First-principles data

Cd2Mn3O8 [C2/m], -1.5% biaxial strain in the (010) plane
functional: PET-OMat-S (machine-learned potential)
E$_{strain}$: 4.229 meV per atom
average in-plane stress (tensile positive): -3.838 GPa

Cs2LiVO4 [Cmc21], -2% biaxial strain in the (001) plane
functional: SevenNet-l3i5 (machine-learned potential)
E$_{strain}$: 2.891 meV per atom
average in-plane stress (tensile positive): -1.209 GPa